Computed values

- C14 NbFe2: PBEsol+DMFT at 600 K with a fixed double counting, paramagnetic paramagnet's gap by DMFT 0.0 eV, mass enhancement by DMFT 1.87, electronic heat capacity coefficient γ by DMFT, per formula unit 19.5 mJ/(mol K²), largest instantaneous local moment along one axis by DMFT 2.00 μB, paramagnet's largest lasting local moment along one axis by DMFT 0.78 μB
- NdFeC2 in Cc, double counting: fixed, kelvin: 600: PBEsol+DMFT at 600 K with a fixed double counting, paramagnetic (remark: 4f levels left out; 4f moments left out) paramagnet's gap by DMFT 0.0 eV, mass enhancement by DMFT 2.10, electronic heat capacity coefficient γ by DMFT, per formula unit 10.9 mJ/(mol K²), paramagnet's largest lasting local moment along one axis by DMFT 0.80 μB, largest instantaneous local moment along one axis by DMFT 1.92 μB
- NaBaV2O5 in No. 123, double counting: following, bands: pbesol, kelvin: 600: PBEsol+DMFT at 600 K, paramagnetic paramagnet's gap by DMFT 0.0 eV, mass enhancement by DMFT 2.18, electronic heat capacity coefficient γ by DMFT, per formula unit 28.9 mJ/(mol K²), paramagnet's largest lasting local moment along one axis by DMFT 0.91 μB, largest instantaneous local moment along one axis by DMFT 1.77 μB
- CrCoSi in No. 62, double counting: fixed, bands: r2scan, kelvin: 600: r2SCAN+DMFT at 600 K with a fixed double counting, paramagnetic paramagnet's gap by DMFT 0.0 eV, lasting local moment by DMFT 1.73 μB, instantaneous local moment by DMFT 2.57 μB
- NiPd2 in No. 139: PBEsol+DMFT at 600 K with a fixed double counting, paramagnetic paramagnet's gap by DMFT 0.0 eV, mass enhancement by DMFT 1.90, electronic heat capacity coefficient γ by DMFT, per formula unit 33.9 mJ/(mol K²), largest instantaneous local moment along one axis by DMFT 1.08 μB, paramagnet's largest lasting local moment along one axis by DMFT 0.60 μB
- Ca3Fe2B4C4As2 in No. 5, double counting: fixed, bands: pbesol, kelvin: 600: PBEsol+DMFT at 600 K with a fixed double counting, paramagnetic paramagnet's gap by DMFT 0.0 eV, mass enhancement by DMFT 3.62, electronic heat capacity coefficient γ by DMFT, per formula unit 47.8 mJ/(mol K²), paramagnet's largest lasting local moment along one axis by DMFT 1.55 μB, largest instantaneous local moment along one axis by DMFT 2.26 μB
- Ta4Nb2Mn7 in No. 166, double counting: fixed, bands: r2scan, kelvin: 600: r2SCAN+DMFT at 600 K with a fixed double counting, paramagnetic paramagnet's gap by DMFT 0.0 eV, paramagnet's largest lasting local moment along one axis by DMFT 0.70 μB
- Ti4Co2Pd3Sn4 in No. 137, double counting: fixed, bands: r2scan, kelvin: 600: r2SCAN+DMFT at 600 K with a fixed double counting, paramagnetic paramagnet's gap by DMFT 0.0 eV, paramagnet's largest lasting local moment along one axis by DMFT 0.49 μB, largest instantaneous local moment along one axis by DMFT 1.59 μB
- Mn3Al2Si4 in No. 63, double counting: fixed, bands: pbesol, kelvin: 600: PBEsol+DMFT at 600 K with a fixed double counting, paramagnetic paramagnet's gap by DMFT 0.0 eV, mass enhancement by DMFT 1.72, electronic heat capacity coefficient γ by DMFT, per formula unit 18.1 mJ/(mol K²), paramagnet's largest lasting local moment along one axis by DMFT 0.43 μB, largest instantaneous local moment along one axis by DMFT 1.90 μB
- CrNb4Se8 in No. 194, double counting: fixed, kelvin: 600: r2SCAN+DMFT at 600 K with a fixed double counting, paramagnetic paramagnet's gap by DMFT 0.0 eV, paramagnet's largest lasting local moment along one axis by DMFT 3.05 μB, largest instantaneous local moment along one axis by DMFT 3.32 μB
- Ni13Pt2 in No. 2: r2SCAN+DMFT at 600 K with a fixed double counting, paramagnetic paramagnet's gap by DMFT 0.0 eV, largest instantaneous local moment along one axis by DMFT 1.03 μB, paramagnet's largest lasting local moment along one axis by DMFT 0.34 μB
- Hf3V2C2 in No. 139, double counting: fixed, bands: pbesol, kelvin: 300: PBEsol+DMFT at 300 K with a fixed double counting, paramagnetic paramagnet's gap by DMFT 0.0 eV, mass enhancement by DMFT 1.64, electronic heat capacity coefficient γ by DMFT, per formula unit 32.4 mJ/(mol K²), paramagnet's largest lasting local moment along one axis by DMFT 0.55 μB, largest instantaneous local moment along one axis by DMFT 2.04 μB
- Ti3CrN in No. 221, double counting: fixed, bands: r2scan, kelvin: 600: r2SCAN+DMFT at 600 K with a fixed double counting, paramagnetic paramagnet's gap by DMFT 0.0 eV, paramagnet's largest lasting local moment along one axis by DMFT 1.16 μB, largest instantaneous local moment along one axis by DMFT 2.46 μB
- VMo2MnB8 in No. 160, double counting: fixed, bands: r2scan, kelvin: 600: r2SCAN+DMFT at 600 K with a fixed double counting, paramagnetic paramagnet's gap by DMFT 0.0 eV, paramagnet's largest lasting local moment along one axis by DMFT 1.66 μB, largest instantaneous local moment along one axis by DMFT 2.40 μB
- Ni4Ge3Si in No. 11: PBEsol+DMFT at 600 K with a fixed double counting, paramagnetic paramagnet's gap by DMFT 0.0 eV, mass enhancement by DMFT 1.16, electronic heat capacity coefficient γ by DMFT, per formula unit 5.8 mJ/(mol K²), largest instantaneous local moment along one axis by DMFT 0.99 μB, paramagnet's largest lasting local moment along one axis by DMFT 0.03 μB
- FeNiSi in No. 62, double counting: fixed, bands: r2scan, kelvin: 600: r2SCAN+DMFT at 600 K with a fixed double counting, paramagnetic paramagnet's gap by DMFT 0.0 eV, paramagnet's largest lasting local moment along one axis by DMFT 0.40 μB, largest instantaneous local moment along one axis by DMFT 1.68 μB